Calculations on Ag migration by the vacancy mechanism in VN in P-6m2 (on V's site, paired with a vacancy of V) with optB86b-vdW on r2SCAN geometries (remark: not checked against measurements; a structure wasn't relaxed in its final electronic state; activation energies built on it missed their lab check) yield an in-plane migration barrier, (001) plane of 2.75 eV, an upper-bound activation energy for migration in three dimensions of 2.92 eV and a highest saddle-point energy for solute jumps, relative to the most stable solute–vacancy pair of 1.73 eV. With DFT (r2SCAN), we obtain for an In atom (bonded to 5 O at 2.09 to 2.21 Å) in amorphous indium zinc oxide with an atomic In:Zn ratio of 1:5 (pristine structure from quench run 4) (remark: such values missed their lab check, which had only other elements; a learned potential made the glass) a ¹¹⁵In nuclear quadrupole coupling constant (C_Q) of -153 MHz and a η (EFG) of 0.49. With transition-state theory on RPBE//r2SCAN+rVV10, we obtain for the etch step (*N)TiF3 + HCl(g) → *NH + TiClF3(g) (HCl breaking the last Ti-N back bond; once the site has reacted with 2 HF; Ti in place of the reacting Si atom; the site also has a dative bond to *NH; the site also has a dative bond to *NH2) on β-Si3N4(0001) with 6.0 NH2 and 6.0 NH per nm² (1.50 nm² cell) (remark: r2SCAN+rVV10 missed its lab check on barriers; a higher saddle may lie on the way; a lower path may exist; a proton is already shared or passed in the adsorbed state; the reference surface relaxed to a lower form) a log10(k/s⁻¹) for barrier crossing from the adsorbed state at 25 °C of -48.5, a log10(k/s⁻¹) for barrier crossing from the adsorbed state at 250 °C of -21.9 and a log10(k/s⁻¹) for barrier crossing from the adsorbed state at 600 °C of -7.7. With HSE06 on r2SCAN geometries, we obtain for an In atom (bonded to 6 O; 3.94 Å from the defect) at an O vacancy (charge 0; the missing O was bonded to 2 In and 2 Zn; nearest metals Zn at 1.5 Å, In at 1.9 Å, In at 2.0 Å, Zn at 2.9 Å and Zn at 3.5 Å) in amorphous In-Ga-Zn oxide (In:Ga:Zn = 5:1:3) (remark: such values missed their lab check, which had only other elements; a learned potential made the glass; the structure isn't a minimum in HSE06) a ¹¹⁵In nuclear quadrupole coupling constant (C_Q) of -157 MHz. Calculations on interstitial hydrogen next to interstitial oxygen in zinc-blende Si₀.₅Ge₀.₅ in F4̄3m (alloy with ordered site occupancy, spin-only moment 1 μ_B at charge state 0, 0 μ_B at charge state -1) with DD-r2SCAN (remark: one charge is never the lowest (negative U)) yield a (0/−) acceptor level above the valence band of 0.44 eV and a (0/−) acceptor level below the conduction band of 0.66 eV. Calculations on an isolated Co adatom on Mo(110) under 1.5% biaxial tensile strain with transition-state theory on PBEsol with r2SCAN+rVV10's prefactor (remark: not checked against measurements; functionals disagree on its spin) yield a rate constant k_hop(25 °C) per path, easiest direction of 3600 s⁻¹, a rate constant k_hop(100 °C) per path, easiest direction of 210000 s⁻¹, a rate constant k_hop(250 °C) per path, easiest direction of 2.3e+07 s⁻¹ and a rate constant k_hop(400 °C) per path, easiest direction of 3.1e+08 s⁻¹. Calculations on conversion of the ring species cyclo[C(CHCH)CH(O)CHCHCH]* to cyclo[C(CHC)CH(O)CHCHCH]* with release of H* onto Rh(100) with harmonic transition-state theory on optB88-vdW//rev-vdW-DF2 (remark: the same calculation in rev-vdW-DF2 missed its lab check on barriers) yield a log10 k_fwd (s⁻¹) at 200 °C of 7.2, a log10 k_fwd (s⁻¹) at 300 °C of 8.3, a log10 k_fwd (s⁻¹) at 400 °C of 9.1 and a log10 kb (s⁻¹ per site, unit coverages) at 300 °C of 7.5. With ωB97X-D3(BJ), we obtain for the reaction of gaseous SiH(N(CH₃)₂)3 with AlCl₃ to give SiCl(N(CH₃)₂)3 and AlHCl₂ a Si-Cl bond length in the first product (bond formed by the reaction) of 2.09 Å, a Si-Cl Mayer BO (bond formed, product 1) of 1.10, a q_Si (Hirshfeld, product 1) of 0.44 e, a r_Al–H (new bond in product 2) of 1.56 Å, a BO_Mayer(Al–H) of the new bond in product 2 of 0.96 and a Hirshfeld atomic charge of Al in the second reaction product of 0.54 e. With hybrid DFT (HSE06), we obtain for a platinum-for-aluminum substitution in wurtzite aluminum nitride in P6₃mc (charge +1, spin 1, about C3v symmetry, nucleus: Al with 4 N at 1.88 to 1.94 Å, 3.22 Å from the atom with the most spin, mean of 3 alike) (remark: the isotropic part lacks core polarization) a ²⁷Al principal hyperfine constant Aii (smallest in magnitude) of 3.27 MHz, an aluminum-27 A-tensor principal value ranked second by magnitude of 3.64 MHz and a principal ²⁷Al hyperfine coupling of largest magnitude of 5.09 MHz. Calculations on vacancy-mediated beryllium diffusion in Ru (ruthenium metal) in P6₃/mmc (occupying the Ru lattice site, associated with a missing Ru atom) with DFT (r2SCAN) (remark: this method missed its lab check on differences between solutes) yield an activation energy for diffusion including vacancy formation, thermal equilibrium vacancies of 4.27 eV and an Ea for diffusion at constant cv of 1.46 eV. With r2SCAN+rVV10, we obtain for the Pd_4 cluster on a 1T-PtSe₂ monolayer (energetically preferred flat adsorption geometry) a minimum intra-cluster Pd-Pd bond length of 2.76 Å, a distance to the nearest surface Se atom of 2.40 Å, a Σq_Bader over the cluster atoms of 0.20 e, a net spin magnetization of the cluster by Hirshfeld partitioning of 0.0 Bohr magnetons and a cluster–support adhesion energy, E_adh (gas-phase cluster fixed in the adsorbed geometry as reference, positive for binding) of 6.54 eV. Calculations on a missing gallium atom in zinc-blende gallium(III) phosphide in F4̄3m (spin state with total moment 3 μB for defect charge 0 and 2 μB for defect charge -1) with HSE06 + one-dimensional multiphonon theory (remark: the spin is unsure; from an extrapolated curve; other routes probably dominate; such values missed their lab check badly, and real capture can be far faster) yield a hole trapping cross-section at 300 K, direct multiphonon mechanism, trap charge -1 before capture of 1e-14 cm², a hole trapping cross-section at 150 K, direct multiphonon mechanism, trap charge -1 before capture of 3.3e-15 cm², a hole trapping cross-section at 450 K, direct multiphonon mechanism, trap charge -1 before capture of 1.9e-14 cm², a direct multiphonon hole capture coefficient at 300 K for the defect in charge state -1 of 1.5e-07 cm³/s and an activation energy of the hole capture cross section near 300 K for charge state -1 of 0.04 eV. Calculations on the gas-phase formation of Ru(OOH)F₄ and HF from RuF₅ and H₂O₂ by protonolysis with transition-state theory with Eckart tunneling on PW6B95-D3(BJ)//ωB97X-D3(BJ) (ωB97X-V for some structures) (remark: the same calculation in ωB97M-V missed its lab check on rates; overstated, as the saddle lies below the reactants) yield a log10 k_HPL at 100 °C (k in cm³/molecule/s) of -10.6, a log10 k_HPL at 200 °C (k in cm³/molecule/s) of -11.1, a log10 k_HPL at 300 °C (k in cm³/molecule/s) of -11.5 and a log10 k_HPL at 400 °C (k in cm³/molecule/s) of -11.7. Calculations on a C atom (in C6H18N3Ti; bonded to 3 H and N; one of 6 alike) of the adsorbed product of the step O-H* + Ti(NMe2)4 → O-Ti(NMe2)3* + HNMe2 on hydroxylated β-Ga₂O₃(010) at a terminal OH coverage of 5.8 nm⁻² and a bridging OH coverage of 5.8 nm⁻² (adsorption density 0.73 nm⁻²) with PBEsol ΔSCF on r2SCAN+rVV10 geometries (remark: its lab check passed, but had no case like this; the product may have lower forms) yield a BE(C 1s) relative to E_vac of the surface prior to adsorption (single-line experimental calibration) of 290.46 eV. Calculations on V_O near the Al₂SiO₅/GaN(0001) interface (2.5 Å into amorphous Al₂SiO₅ from interface 2 (N face, (0001̄), of GaN against Al₂SiO₅), site bonded to 1 Al + 1 Si) with HISS (remark: one site in one model; a metastable level in HSE06; not converged with the cell's size; the same calculation in HSE06 missed its lab check) yield a (+1/0) charge transition level above the VBM of GaN of 2.41 eV. With HSE06 ΔSCF on r2SCAN+rVV10 geometries, we obtain for a surface Hf atom (bonded to 4 O and 2 F, and to N of the adsorbate; 1.1 Å below the adsorbate-free surface's top heavy atom) beside intact adsorbed N2 on HfO₂(001) (monoclinic, fluorinated, bridging F: 7.6 nm⁻²) (adsorption density 0.95 nm⁻²) (remark: its lab check passed, but had no case like this; one of several forms of this termination; the surface is metastable, as it has a lower form; less sure for a transition metal in a compound) a Hf 4f7/2 relative binding energy (substrate line set to zero) of 0.23 eV. Calculations on a vanadium-for-boron substitution in c-boron arsenide (net magnetization 2 μB (q = 0), 3 μB (q = -1), metastable geometry for q = -1) with DFT (r2SCAN) (remark: one charge would lose its carrier to a band) yield an offset ΔQ of the potential energy curve minima for charge states 0 and -1 of 3.00 amu^½ Å and a largest atomic displacement between the 0 and -1 charge states of 0.24 Å. With HSE06 ΔSCF on r2SCAN+rVV10 geometries, we obtain for a Ta atom (in C8H24N4Ta; bonded to 4 N, and to O of the surface) of the adsorbed product of the step O-H* + Ta(NMe2)5 → O-Ta(NMe2)4* + HNMe2 on hydroxylated bixbyite In₂O₃(111) surface with 3.4 bridging OH groups per nm² (adsorption density 0.56 nm⁻²) (remark: not checked against measurements; the product may have lower forms; less sure for a transition metal in a compound) a Ta 4f7/2 binding-energy shift from the gas-phase Ta(NMe2)5 reference (Ta bonded to 5 N) of -0.01 eV. Calculations on an O atom (bonded to 3 Ga; 3.69 Å from the defect) at interstitial H (charge +1; as a hydroxyl; nearest metals Zn at 2.3 Å, Ga at 2.4 Å, Zn at 2.8 Å, Ga at 3.0 Å and Ga at 3.1 Å) in amorphous gallium zinc oxide with an atomic Ga:Zn ratio of 2:1 with DFT (r2SCAN) (remark: not checked against measurements; a learned potential made the glass; without the cell's charged background, about 0.2 eV higher per unit of positive charge; with the core hole its sign may differ) yield an initial-state O 1s binding energy relative to the average for oxygen in the defect-free film of 1.02 eV and an initial-state O 1s core-level binding energy shift relative to the same atom in the defect-free structure of 0.09 eV. Calculations on the etch step (*NH)(*O)Si(OH)2 + H2O(g) → (*NH)Si(OH)3 + *OH (H2O breaking the Si-O back bond, with a neighbouring group of the surface as the proton's relay; once the site has reacted with 1 H2O) on non-crystalline Si₂N₂O with functional groups at areal densities of 1.7 nm⁻² (NH₂), 3.4 nm⁻² (OH) and 3.4 nm⁻² (NH) (four-coordinate Si site, Si-O = 1.62/1.63/1.66 Å and Si-N = 1.71 Å in the initial state, 1.66 Å bond dissociates, 1.18 nm² periodic cell) with RPBE//r2SCAN+rVV10 (remark: not checked against measurements; its edge-sharing tetrahedra may be unusually reactive; one patch of a glass that a learned potential made; one site of one small amorphous model; the surface is metastable, as it has a lower form) yield a ΔE_rxn from isolated reactants to product of 0.62 eV. With HSE06 on r2SCAN geometries, we obtain for an O atom (bonded to 1 In, 1 Ga and 1 Zn; 3.67 Å from the defect) at interstitial H (charge -1; as a hydroxyl; nearest metals Zn at 2.5 Å, Zn at 2.6 Å, Ga at 2.7 Å, In at 2.9 Å and Zn at 3.0 Å) in amorphous In-Ga-Zn-O (In:Ga:Zn = 1:1:2) (remark: such values missed their lab check; a learned potential made the glass; metals trap two of the electrons, and in HSE06 such forms are almost never as stable as charge +1; includes a lasting rearrangement of the glass) a nuclear quadrupole coupling constant C_Q of ¹⁷O of 3.24 MHz. Calculations on a Ga atom (bonded to 4 O; 2.91 Å from the defect) at an O vacancy with one H 2.7 Å away (charge -1; as H on metal; the missing O was bonded to 1 Ga and 2 Zn; the metals nearest to the vacant site are Ga at 1.4 Å, Zn at 1.8 Å, Ga at 2.9 Å, Zn at 3.4 Å and Ga at 3.7 Å) in amorphous InGaZnO4 of low density (5.53 g/cm³) with DFT (r2SCAN) (remark: such values missed their lab check; a learned potential made the glass; metals trap two of the electrons, and in HSE06 such forms are almost never as stable as charge +1) yield a NQCC C_Q for Ga-71 of -8.7 MHz and a η (EFG) of 0.73. Calculations on SiCl₄ adsorbed on Si-terminated TaSi₂(101̄2) precovered with 6.5 Br per nm² (supercell area of 1.53 nm²) with optB88-vdW//rev-vdW-DF2 (remark: the same calculation in rev-vdW-DF2 missed its lab check on clean surfaces) yield an adsorption energy (negative values indicate binding) of -0.49 eV and an adsorption energy relative to that on the clean surface (positive = destabilized) of 0.03 eV. Calculations on a phosphorus-for-silicon substitution next to a titanium-for-hafnium substitution in HfSiO₄ (hafnium orthosilicate) in I4₁/amd (charge -2, spin 1/2, about C1 symmetry, nucleus: O with 1 Si at 1.62 Å, 1 Ti at 2.11 Å and 1 Hf at 2.21 Å, 2.11 Å from the atom with the most spin) with r2SCAN on HSE06 geometries (remark: the sign means little, as η is near 1) yield a ¹⁷O quadrupole coupling constant of 2.53 MHz. With HSE06 ΔSCF on r2SCAN+rVV10 geometries, we obtain for a surface Zn atom (bonded to 3 O, and to O of the adsorbate; 1.4 Å below the adsorbate-free surface's top heavy atom) beside intact adsorbed acetylacetone (enol) on hydroxylated w-ZnO(0001) with a bridging OH coverage of 5.6 nm⁻² (adsorption density 0.92 nm⁻²) (remark: the slab has an unscreened polarization field; the slab's own field lowers the top's lines by roughly 0.2 eV against the substrate's; its calibration, in a metal, may not carry over; at best metastable, as a reacted form is lower; a bond of the surface opens) a BE(Zn 2p3/2) relative to E_vac of the surface prior to adsorption (single-line experimental calibration) of 1024.51 eV. Calculations on Pb substituting for Cu at the Σ5 (210)[001] symmetric tilt grain boundary in fcc Cu (one Pb atom per 0.14 nm² of boundary, pulled along its normal at 0 K with the lateral lattice held, 30-site bicrystal 3.6 Å across at its narrowest with boundaries 12 Å apart, strain counted from the clean bicrystal's length) with DFT (r2SCAN) (remark: not fully relaxed) yield a maximum void radius under 27% tensile strain, atomic radii not subtracted of 3.1 Å and a maximum lateral displacement between neighbouring atoms at 27% strain of 2.5 Å. Calculations on an O atom (bonded to 3 In and 1 Ga; 2.85 Å from the defect) at an O vacancy holding one H (charge +1; as H on metal; the missing O was bonded to 3 In; nearest metals In at 2.2 Å, In at 2.5 Å, In at 2.6 Å, In at 2.8 Å and Ga at 3.0 Å) in amorphous In-Ga oxide (In:Ga = 3:1) with HSE06 on r2SCAN geometries (remark: such values missed their lab check; a learned potential made the glass) yield a nuclear quadrupole coupling constant C_Q of ¹⁷O of -1.80 MHz. With DFT (r2SCAN), we obtain for Ir on Si's site at the 30° Shockley partial in Si in Fd-3m (Burgers vector 1/6⟨112⟩, line along ⟨110⟩, glide plane (111), core structure: glide set, with its core atoms paired along the line, one defect per 15.4 Å of line) (remark: not checked against measurements) a Fermi level above the bulk VBM at which the defect at the core changes between charge states 0 and -1 of 0.23 eV, a (+1/0) transition level above the bulk valence band maximum for the defect in bulk material of 0.45 eV and a (0/-1) transition level above the bulk valence band maximum for the defect in bulk material of 0.76 eV. With r2SCAN ΔSCF, we obtain for a Ga atom (with a share of the trapped electrons; neighbours O at 1.87, 1.88 and 1.92 Å; nearest metal Ga at 2.41 Å; 2.88 Å from the defect) at interstitial H (charge -1; as a hydroxyl; nearest metals Ga at 2.6 Å, Ga at 2.7 Å, Ga at 2.8 Å, Ga at 2.9 Å and Ga at 3.0 Å) in amorphous indium gallium oxide with an atomic In:Ga ratio of 1:5 (remark: not checked against measurements; a learned potential made the glass; metals trap two of the electrons, and in HSE06 such forms are almost never as stable as charge +1; includes a lasting rearrangement of the glass; without the cell's charged background, about 0.2 eV higher per unit of positive charge) a Ga 2p chemical shift in binding energy, referenced to the average of all Ga sites in the defect-free film of -0.62 eV. Calculations on a 6-cation-layer (0001) free-standing slab of La₂O₃ in the hexagonal P-3m1 phase (2×2 surface cell of 53 Å² with 1 Al on La sites in the outermost cation layer, unterminated, Miller indices referred to a 3.9 × 3.9 × 6.1 Å cell) with LDA on r2SCAN+rVV10 geometries (remark: the same calculation in r2SCAN+rVV10 missed its lab check; includes a lasting rearrangement of the host) yield an Al segregation energy with respect to the middle of the slab (negative values favor segregation) of -0.567 eV per Al. Calculations on an O atom (bonded to 2 In and 1 Ga at 1.88 to 2.10 Å) in amorphous In-Ga-Zn-O (In:Ga:Zn = 3:2:1) (pristine structure from quench run 8) with HSE06 on r2SCAN geometries (remark: such values missed their lab check; a learned potential made the glass) yield a nuclear quadrupole coupling constant C_Q of ¹⁷O of 4.01 MHz. With rev-vdW-DF2, we obtain for the C₆H₆ adsorbate on Ir(100) a ΔZPE of adsorption of -0.01 eV, a Bader net charge Q_ads of -0.08 e, a work-function difference between the surface with and without the adsorbate, one adsorbate per 1.19 nm² of -1.07 eV and a highest-frequency harmonic mode of the adsorbate of 3083 cm^-1.